Computed values

A pair made of an In vacancy defect and a Sn-for-In substitution (Vac<sub>In</sub>–Sn<sub>In</sub>) in c-In<sub>2</sub>O<sub>3</sub> (charge -1, spin 1/2, on the In site with 6 O at a mean 2.18 Å and the In site with 6 O at a mean 2.19 Å, about C1 symmetry, nucleus: In with 6 O at 2.08 to 2.28 Å, 2.28 Å from the atom with the most spin) was studied in HSE06 (remark: this charge is never the stable one; the isotropic part lacks core polarization), where its indium-115 isotropic HFC constant equals -120 MHz and its anisotropic ¹¹⁵In hyperfine interaction constant b (A∥ = a + 2b) equals -1.29 MHz.
Within r²SCAN on HSE06 geometries, a pair made of Zn on the Ga site and an Al-for-Ga substitution (Zn<sub>Ga</sub>–Al<sub>Ga</sub>) in InGaZnO<sub>4</sub> in P2/m (Ga and Zn ordered in rows, charge 0, spin 1/2, about Cs symmetry, nucleus: In with 6 O at 2.15 to 2.23 Å, 4.42 Å from the atom with the most spin, mean of 2 alike) (remark: the isotropic part lacks core polarization) is found to have an indium-115 isotropic HFC constant of -16.6 MHz and an anisotropic ¹¹⁵In hyperfine interaction constant b (A∥ = a + 2b) of 0.54 MHz.
A P vacancy defect (Vac<sub>P</sub>) in zinc-blende InP in F-43m (charge 0, spin 1/2, about D2d symmetry, nucleus: In with 4 P at 2.56 to 2.57 Å, 4.33 Å from the atom with the most spin, mean of 8 alike) was studied in PBEsol on HSE06 geometries (remark: this charge is never the stable one; a mean over unlike nuclei or directions; the isotropic part lacks core polarization), where its indium-115 isotropic HFC constant equals 70.6 MHz and its anisotropic ¹¹⁵In hyperfine interaction constant b (A∥ = a + 2b) equals 3.79 MHz.